First-principles data

Q: What does transition-state theory on RPBE with PBEsol's prefactor give for one Sn adatom at the triangular-microfaceted B step of the Ru(0001) surface (remark: the same calculation in r2SCAN+rVV10 missed its lab check on barriers; the prefactor is assumed, and may be tenfold off)?
A: The interlayer mass-transport rate per path, exchange mechanism, downward, at 25 °C is 0.017 s⁻¹, the interlayer mass-transport rate per path, exchange mechanism, downward, at 100 °C is 11 s⁻¹, the interlayer mass-transport rate per path, exchange mechanism, downward, at 250 °C is 16000 s⁻¹ and the interlayer mass-transport rate per path, exchange mechanism, downward, at 400 °C is 960000 s⁻¹.

Task: estimate the DFT (PBEsol) result for wurtzite-structure GaN containing 4.17 at.% zinc and 4.17 at.% germanium relative to total cations (no applied stress, one quasirandom Ga<sub>44</sub>Zn<sub>2</sub>Ge<sub>2</sub>N<sub>48</sub> supercell, single-domain homogeneous reversal by way of the h-BN-type structure) (remark: the same calculation in r2SCAN+rVV10 missed its lab check; real films switch at far lower fields).
Answer: intrinsic coercive field from the maximum slope of the switching path, forward 38.7 MV/cm and ideal coercive field from the steepest point of the switching energy profile, backward 38.8 MV/cm